First-principles data

Within r2SCAN+rVV10 with HSE06 band edges, Ga on Mo's site in 2H-MoS2 [P63/mmc] (remark: a lower state may be missing; this method missed its lab check) is found to have a transition level ε(−/2−) measured from the VBM of 0.95 eV and a transition level ε(−/2−) measured down from the CBM of 0.53 eV.

interstitial O in amorphous In-Ga-Zn oxide (In:Ga:Zn = 1:3:6) was studied in HSE06 (relaxed in HSE06) (remark: a learned potential made the glass; not checked against measurements, and a related check on crystals missed), where its standard deviation of the (0/-2) charge transition level over sites equals 0.12 eV, its standard deviation of the (0/-1) charge transition level over sites equals 0.20 eV, its standard deviation of the (-1/-2) charge transition level over sites equals 0.24 eV, its SD over sites of the (0/-2) CTL above the VBM equals 0.22 eV, its SD over sites of the (0/-1) CTL above the VBM equals 0.26 eV and its SD over sites of the (-1/-2) CTL above the VBM equals 0.32 eV.